DFT results

Crystal  System  Functional  Remark  Result
solid TiCl4  molecular crystal, space group P21/c, 4 formula units per primitive cell  rev-vdW-DF2  this method missed its lab check on differences between like compounds; melting and decomposition are ignored; this functional's sublimation energies depend on the pseudopotentials  decadic logarithm of the saturation pressure p_sat in Pa at -100 °C -1.2; decadic logarithm of the saturation pressure p_sat in Pa at -50 °C 2.1; decadic logarithm of the saturation pressure p_sat in Pa at 0 °C 4.1; decadic logarithm of the saturation pressure p_sat in Pa at 25 °C 4.8; T_sub(P_vap = 1 Torr) 225 K
solid C8H18Si2 (SMILES C[Si](C)(C)C#C[Si](C)(C)C)  crystal of discrete molecules packed in P21/c, 2 f.u. in the primitive cell  r2SCAN+rVV10//rev-vdW-DF2  the same calculation in rev-vdW-DF2 missed its lab check on differences between like compounds; melting and decomposition are ignored; a very soft mode may overstate the entropy and pressure  decadic logarithm of the saturation pressure p_sat in Pa at -25 °C 0.6; decadic logarithm of the saturation pressure p_sat in Pa at 25 °C 3.2; decadic logarithm of the saturation pressure p_sat in Pa at 75 °C 5.0; T_sub(P_vap = 1 Torr) 275 K
solid Co(C6H12N3S2)3 (C6H12N3S2 has SMILES CN(C)C(=S)N=C([S-])N(C)C)  molecular crystal, space group Pca21, 4 formula units per primitive cell  PBE0-D4//rev-vdW-DF2  the same calculation in rev-vdW-DF2 missed its lab check on differences between like compounds; melting and decomposition are ignored; this method overstates metal-organics' vapor pressures, on average over tenfold; a very soft mode may overstate the entropy and pressure  decadic logarithm of the saturation pressure p_sat in Pa at 25 °C -13.6; decadic logarithm of the saturation pressure p_sat in Pa at 300 °C 3.1; decadic logarithm of the saturation pressure p_sat in Pa at 350 °C 4.5; decadic logarithm of the saturation pressure p_sat in Pa at 400 °C 5.7; T_sub(P_vap = 1 Torr) 544 K
solid Zn2(C8H18NO)2(Et)2 (C8H18NO has SMILES CC(CN(C)C)C(C)(C)[O-])  molecular crystal, space group P21/c, 2 formula units per primitive cell  PBE0-D4//rev-vdW-DF2  the same calculation in rev-vdW-DF2 missed its lab check on differences between like compounds; melting and decomposition are ignored; this method overstates metal-organics' vapor pressures, on average over tenfold  decadic logarithm of the saturation pressure p_sat in Pa at 25 °C -1.0; decadic logarithm of the saturation pressure p_sat in Pa at 125 °C 3.8; decadic logarithm of the saturation pressure p_sat in Pa at 175 °C 5.3; decadic logarithm of the saturation pressure p_sat in Pa at 225 °C 6.6; T_sub(P_vap = 1 Torr) 357 K
solid In(CH2tBu)(acac)(Me) (CH2tBu has SMILES CC(C)(C)[CH2-])  crystal of discrete molecules packed in P21/c, 4 f.u. in the primitive cell  r2SCAN-D4//rev-vdW-DF2  the same calculation in rev-vdW-DF2 missed its lab check on differences between like compounds; melting and decomposition are ignored; this method overstates metal-organics' vapor pressures, on average over tenfold  decadic logarithm of the saturation pressure p_sat in Pa at 25 °C 0.5; decadic logarithm of the saturation pressure p_sat in Pa at 75 °C 3.0; decadic logarithm of the saturation pressure p_sat in Pa at 125 °C 4.8; T_sub(P_vap = 1 Torr) 329 K
solid Ga(CH6N2)(Me)3 (CH6N2 has SMILES CNN)  molecular crystal, space group P21/c, 4 formula units per primitive cell  rev-vdW-DF2  this method missed its lab check on differences between like compounds; melting and decomposition are ignored; this method overstates metal-organics' vapor pressures, on average over tenfold; this functional's sublimation energies depend on the pseudopotentials  decadic logarithm of the saturation pressure p_sat in Pa at 25 °C 0.4; decadic logarithm of the saturation pressure p_sat in Pa at 75 °C 2.6; decadic logarithm of the saturation pressure p_sat in Pa at 125 °C 4.2; T_sub(P_vap = 1 Torr) 337 K
solid Ga(hfac)3  molecular solid, space group: P21/c, formula units per primitive cell: 4, packing: hypothetical, from the Cr analog  rev-vdW-DF2  this method missed its lab check on differences between like compounds; melting and decomposition are ignored; this method overstates metal-organics' vapor pressures, on average over tenfold; a very soft mode may overstate the entropy and pressure; this functional's sublimation energies depend on the pseudopotentials  decadic logarithm of the saturation pressure p_sat in Pa at 0 °C -0.9; decadic logarithm of the saturation pressure p_sat in Pa at 25 °C 1.0; decadic logarithm of the saturation pressure p_sat in Pa at 50 °C 2.6; decadic logarithm of the saturation pressure p_sat in Pa at 100 °C 5.1; T_sub(P_vap = 1 Torr) 316 K
solid Pr(C5HMe4)3 (C5HMe4 has SMILES Cc1c(C)c(C)[cH-]c1C)  molecular crystal, space group R-3, 2 formula units per primitive cell  r2SCAN-D4//rev-vdW-DF2  the same calculation in rev-vdW-DF2 missed its lab check on differences between like compounds; melting and decomposition are ignored; this method overstates metal-organics' vapor pressures, on average over tenfold  decadic logarithm of the saturation pressure p_sat in Pa at 25 °C -5.4; decadic logarithm of the saturation pressure p_sat in Pa at 200 °C 3.0; decadic logarithm of the saturation pressure p_sat in Pa at 250 °C 4.3; decadic logarithm of the saturation pressure p_sat in Pa at 300 °C 5.4; T_sub(P_vap = 1 Torr) 446 K
solid Hf(C8H13O3)4 (C8H13O3 has SMILES CC([O-])=CC(=O)OC(C)(C)C)  molecular crystal, space group I41/a, 2 formula units per primitive cell, hypothetical packing copied from the Zr analogue  r2SCAN+rVV10//rev-vdW-DF2  the same calculation in rev-vdW-DF2 missed its lab check on differences between like compounds; melting and decomposition are ignored; a very soft mode may overstate the entropy and pressure  decadic logarithm of the saturation pressure p_sat in Pa at 25 °C -13.6; decadic logarithm of the saturation pressure p_sat in Pa at 200 °C -0.6; decadic logarithm of the saturation pressure p_sat in Pa at 250 °C 1.5; decadic logarithm of the saturation pressure p_sat in Pa at 300 °C 3.2; T_sub(P_vap = 1 Torr) 540 K
solid Al2(tmeda)(Me)6  crystal of discrete molecules packed in P21/c, 2 f.u. in the primitive cell  r2SCAN-D4//rev-vdW-DF2  the same calculation in rev-vdW-DF2 missed its lab check on differences between like compounds; melting and decomposition are ignored; this method overstates metal-organics' vapor pressures, on average over tenfold; a very soft mode may overstate the entropy and pressure  decadic logarithm of the saturation pressure p_sat in Pa at 25 °C -2.7; decadic logarithm of the saturation pressure p_sat in Pa at 100 °C 1.6; decadic logarithm of the saturation pressure p_sat in Pa at 150 °C 3.5; decadic logarithm of the saturation pressure p_sat in Pa at 200 °C 5.1; T_sub(P_vap = 1 Torr) 386 K
solid Sn(OCH2tBu)2  molecules joined by long bonds, space group P1, 2 formula units per primitive cell  PBE0-D4//rev-vdW-DF2  the same calculation in rev-vdW-DF2 missed its lab check on differences between like compounds; melting and decomposition are ignored; this method overstates metal-organics' vapor pressures, on average over tenfold; the molecule's bonding changes as it leaves the crystal  decadic logarithm of the saturation pressure p_sat in Pa at 25 °C -10.1; decadic logarithm of the saturation pressure p_sat in Pa at 225 °C 1.3; decadic logarithm of the saturation pressure p_sat in Pa at 275 °C 2.8; decadic logarithm of the saturation pressure p_sat in Pa at 325 °C 4.0; T_sub(P_vap = 1 Torr) 525 K
solid-state SiI4  molecular crystal, space group Pa-3, 8 formula units per primitive cell  r2SCAN+rVV10//rev-vdW-DF2  the same calculation in rev-vdW-DF2 missed its lab check on differences between like compounds; melting and decomposition are ignored  decadic logarithm of the saturation pressure p_sat in Pa at 25 °C 1.0; decadic logarithm of the saturation pressure p_sat in Pa at 50 °C 2.0; decadic logarithm of the saturation pressure p_sat in Pa at 100 °C 3.5; decadic logarithm of the saturation pressure p_sat in Pa at 150 °C 4.7; T_sub(P_vap = 1 Torr) 327 K
solid Bi(OtBu)3  molecular crystal, space group P63, 6 formula units per primitive cell  r2SCAN-D4//rev-vdW-DF2  the same calculation in rev-vdW-DF2 missed its lab check on differences between like compounds; melting and decomposition are ignored; this method overstates metal-organics' vapor pressures, on average over tenfold  decadic logarithm of the saturation pressure p_sat in Pa at 25 °C -1.1; decadic logarithm of the saturation pressure p_sat in Pa at 75 °C 1.6; decadic logarithm of the saturation pressure p_sat in Pa at 125 °C 3.6; decadic logarithm of the saturation pressure p_sat in Pa at 175 °C 5.1; T_sub(P_vap = 1 Torr) 361 K
solid C13H36Si4 (SMILES C[Si](C)(C)C([Si](C)(C)C)([Si](C)(C)C)[Si](C)(C)C)  molecular crystal structure, sp. gr. P213, primitive cell containing 4 f.u.  r2SCAN+rVV10//rev-vdW-DF2  the same calculation in rev-vdW-DF2 missed its lab check on differences between like compounds; melting and decomposition are ignored  decadic logarithm of the saturation pressure p_sat in Pa at 25 °C -2.6; decadic logarithm of the saturation pressure p_sat in Pa at 75 °C 0.0; decadic logarithm of the saturation pressure p_sat in Pa at 125 °C 1.9; decadic logarithm of the saturation pressure p_sat in Pa at 175 °C 3.4; T_sub(P_vap = 1 Torr) 404 K
solid CCl3F3Si (SMILES FC(F)(F)[Si](Cl)(Cl)Cl)  crystal of discrete molecules packed in C2/m, 2 f.u. in the primitive cell  PBE0-D4//rev-vdW-DF2  the same calculation in rev-vdW-DF2 missed its lab check on differences between like compounds; melting and decomposition are ignored  decadic logarithm of the saturation pressure p_sat in Pa at -125 °C -2.3; decadic logarithm of the saturation pressure p_sat in Pa at -75 °C 1.9; decadic logarithm of the saturation pressure p_sat in Pa at -25 °C 4.3; decadic logarithm of the saturation pressure p_sat in Pa at 25 °C 5.9; T_sub(P_vap = 1 Torr) 202 K
solid Hf(C5H4SiMe3)(C7H7) (C5H4SiMe3 has SMILES C[Si](C)(C)c1cc[cH-]c1, C7H7 has SMILES C1=CC=C[CH-]C=C1)  molecular solid, space group: P21/c, formula units per primitive cell: 4, packing: hypothetical, from the Zr analog  PBE0-D4//rev-vdW-DF2  the same calculation in rev-vdW-DF2 missed its lab check on differences between like compounds; melting and decomposition are ignored; this method overstates metal-organics' vapor pressures, on average over tenfold  decadic logarithm of the saturation pressure p_sat in Pa at 25 °C -0.1; decadic logarithm of the saturation pressure p_sat in Pa at 75 °C 2.3; decadic logarithm of the saturation pressure p_sat in Pa at 125 °C 4.1; decadic logarithm of the saturation pressure p_sat in Pa at 175 °C 5.5; T_sub(P_vap = 1 Torr) 344 K
solid-state Mn(C5H5)(CO)3  crystal of discrete molecules packed in P21/c, 4 f.u. in the primitive cell  r2SCAN+rVV10//rev-vdW-DF2  the same calculation in rev-vdW-DF2 missed its lab check on differences between like compounds; melting and decomposition are ignored; a very soft mode may overstate the entropy and pressure  decadic logarithm of the saturation pressure p_sat in Pa at 0 °C -1.0; decadic logarithm of the saturation pressure p_sat in Pa at 25 °C 0.3; decadic logarithm of the saturation pressure p_sat in Pa at 50 °C 1.4; decadic logarithm of the saturation pressure p_sat in Pa at 100 °C 3.2; T_sub(P_vap = 1 Torr) 341 K
solid Al(C2H7N)H3 (C2H7N has SMILES CNC)  molecular crystal, space group P21/c, 4 formula units per primitive cell  r2SCAN+rVV10//rev-vdW-DF2  the same calculation in rev-vdW-DF2 missed its lab check on differences between like compounds; melting and decomposition are ignored  decadic logarithm of the saturation pressure p_sat in Pa at 25 °C -0.7; decadic logarithm of the saturation pressure p_sat in Pa at 75 °C 1.5; decadic logarithm of the saturation pressure p_sat in Pa at 125 °C 3.1; T_sub(P_vap = 1 Torr) 367 K
solid-state Cr(C6H6)(CO)3  crystal of discrete molecules packed in P21/m, 2 f.u. in the primitive cell  PBE0-D4//rev-vdW-DF2  the same calculation in rev-vdW-DF2 missed its lab check on differences between like compounds; melting and decomposition are ignored; this method overstates metal-organics' vapor pressures, on average over tenfold  decadic logarithm of the saturation pressure p_sat in Pa at 25 °C -1.0; decadic logarithm of the saturation pressure p_sat in Pa at 50 °C 0.2; decadic logarithm of the saturation pressure p_sat in Pa at 100 °C 2.2; decadic logarithm of the saturation pressure p_sat in Pa at 150 °C 3.7; T_sub(P_vap = 1 Torr) 371 K
solid Zr(NO3)4  molecular crystal, space group P21/c, 4 formula units per primitive cell, hypothetical packing copied from the Ti analogue  r2SCAN-D4//rev-vdW-DF2  the same calculation in rev-vdW-DF2 missed its lab check on differences between like compounds; melting and decomposition are ignored  decadic logarithm of the saturation pressure p_sat in Pa at -25 °C -0.3; decadic logarithm of the saturation pressure p_sat in Pa at 25 °C 2.5; decadic logarithm of the saturation pressure p_sat in Pa at 75 °C 4.4; T_sub(P_vap = 1 Torr) 290 K
solid Zn2(C6H14NO)2(Et)2 (C6H14NO has SMILES CC([O-])CCN(C)C)  crystal of discrete molecules packed in P-1, 2 f.u. in the primitive cell  r2SCAN+rVV10//rev-vdW-DF2  the same calculation in rev-vdW-DF2 missed its lab check on differences between like compounds; melting and decomposition are ignored; the volume may be wrong, to judge by measurements  decadic logarithm of the saturation pressure p_sat in Pa at 25 °C -6.4; decadic logarithm of the saturation pressure p_sat in Pa at 125 °C -0.3; decadic logarithm of the saturation pressure p_sat in Pa at 175 °C 1.8; decadic logarithm of the saturation pressure p_sat in Pa at 225 °C 3.4; T_sub(P_vap = 1 Torr) 459 K
solid Al3(NMe2)3H6  crystal of discrete molecules packed in P21/c, 4 f.u. in the primitive cell  r2SCAN+rVV10//rev-vdW-DF2  the same calculation in rev-vdW-DF2 missed its lab check on differences between like compounds; melting and decomposition are ignored  decadic logarithm of the saturation pressure p_sat in Pa at 25 °C -2.3; decadic logarithm of the saturation pressure p_sat in Pa at 100 °C 1.1; decadic logarithm of the saturation pressure p_sat in Pa at 150 °C 2.7; decadic logarithm of the saturation pressure p_sat in Pa at 200 °C 4.0; T_sub(P_vap = 1 Torr) 403 K
solid Zr(C4H9Se)2(C5H5)2 (C4H9Se has SMILES CC(C)(C)[Se-])  molecular crystal structure, sp. gr. P41212, primitive cell containing 4 f.u.  rev-vdW-DF2  this method missed its lab check on differences between like compounds; melting and decomposition are ignored; this method overstates metal-organics' vapor pressures, on average over tenfold; this functional's sublimation energies depend on the pseudopotentials  decadic logarithm of the saturation pressure p_sat in Pa at 25 °C -6.4; decadic logarithm of the saturation pressure p_sat in Pa at 150 °C 0.6; decadic logarithm of the saturation pressure p_sat in Pa at 200 °C 2.4; decadic logarithm of the saturation pressure p_sat in Pa at 250 °C 3.8; T_sub(P_vap = 1 Torr) 465 K
solid Ga2(tmeda)(Me)6  crystal of discrete molecules packed in P21/c, 2 f.u. in the primitive cell  rev-vdW-DF2  this method missed its lab check on differences between like compounds; melting and decomposition are ignored; this method overstates metal-organics' vapor pressures, on average over tenfold; a very soft mode may overstate the entropy and pressure; this functional's sublimation energies depend on the pseudopotentials  decadic logarithm of the saturation pressure p_sat in Pa at 25 °C -2.0; decadic logarithm of the saturation pressure p_sat in Pa at 50 °C -0.4; decadic logarithm of the saturation pressure p_sat in Pa at 100 °C 2.1; decadic logarithm of the saturation pressure p_sat in Pa at 150 °C 3.9; T_sub(P_vap = 1 Torr) 375 K